First-principles data

HSE06 gives PtPd₆Ag [#225] a minimum optical phonon frequency ω_min at the Γ point (imaginary modes negative) of 94.51 cm⁻¹. PBEsol gives Mg3RhAg2 [P4/mmm] (remark: without LO-TO splitting) a top zone-centre optical mode of 308 cm⁻¹. HISS gives CdY₂Ag [#123] ((001) biaxial strain, ε = -2.4%) a mean density of states in a window of roughly ±0.2 eV centred on EF of 0.646 states/eV per atom, an average band velocity magnitude at EF of 4.992 10⁵ m/s, an energy relative to the unstrained structure of 9.378 meV/atom and a mean in-plane stress (negative in compression) of -1.715 GPa. HSE06 gives NaHSe [#5] (constrained to the NaHS lattice) a computed energy band gap of 3.61 eV.